N5 Re18 Se1 in P1, close pair by DFT (PBEsol) → shortest Se–Se distance 2.870 Å
Mo1 P1 (11-20) in P-6m2, 4.8 Å film by DFT-LDA → electron work function 4.95 eV
MgPtHgSi in P63mc, Ag substituting for Hg, 1 in 8 by r2SCAN meta-GGA → mean density of states in a window of roughly ±0.4 eV centred on E_F 0.312 states/eV per atom
In1 N2 Sc1 in R-3m, neutral scandium monovacancy, 28-atom cell by DFT (PBE) (remark: doubtful: the moment doesn't fit the electron count, so bands are partly filled on this k-mesh) → theoretical largest spacing between adjacent energy levels near the Fermi level 2.085 eV, theoretical energy of the lowest unoccupied state relative to the highest occupied state 0.000 eV
BaSrSnTiO6 in Pmmm by DFT (PBEsol) → m_h* (harmonic average over directions) 1.070 m0, G_H 101.0 GPa, Young's modulus (Voigt–Reuss–Hill average) 252.0 GPa, highest Gamma-point phonon wavenumber of the calculated cell 754.8 cm⁻¹
Mg3Cd3Zn6Se4S8 in Cm by PET-MAD-S 1.6 (machine-learned potential) → bulk modulus K 61 GPa
Al1 Ga1 O3 (11-20) in R-3, 7.3 Å film by DFT (PBE) → EA 4.65 eV
MnP-type NiSi (001), 8.4 Å film by DFT-LDA → mean density of states in a window of roughly ±0.2 eV centred on E_F 0.476 states/eV per atom
Au1 Ga1 Zn1 in P-62m by r2SCAN meta-GGA → a-axis length 7.219 Å, unit-cell edge length c 3.338 Å, density 10.98 g/cm3, average nearest-neighbor distance ⟨d_NN⟩ 2.635 Å, smallest interatomic separation 2.590 Å
Co1 Si2, (110) film, about 10 Å thick, with W for the outermost Co by WC → theoretical bandgap energy 0.00 eV
Al1 Ru2 Ta1 (110) in P4/mmm, 8.7 Å film by DFT (PBEsol) → electron work function 4.74 eV
Br3 Cl3 Ti2 in R3 by optB88-vdW → theoretical bandgap energy 0.00 eV
Bi1 Sb1 Se1 Te2 in P2/m, sheet, 2 layers by r²SCAN+D3(BJ) → EA 4.44 eV
As1 Ga4 In2 P2 Sb3 in P1 by r2SCAN meta-GGA → effective mass of electrons 0.05 m0
Sn3SeTe2 in P-3m1, (10-10) surface, 3.8 Å film by DFT (PBEsol) → surface formation energy 0.54 J m-2
Ag1 Co1 Sn2 (100) in Pmn2_1, 5.8 Å film by r2SCAN meta-GGA → mean density of states in a window of roughly ±0.2 eV centred on E_F 0.762 states/eV per atom